Task: estimate the r2SCAN result for Cl on a Ru site at the Σ7 (321)[-111] symmetric tilt grain boundary of CsCl-structured RuAl (solute replacing Ru at 0.8 Å from the GB plane, coverage of 1 atom per 1.00 nm²) (remark: not checked against measurements).
Answer: segregation energy E_seg (zero: solute substituting in bulk RuAl, negative: bound) -1.37 eV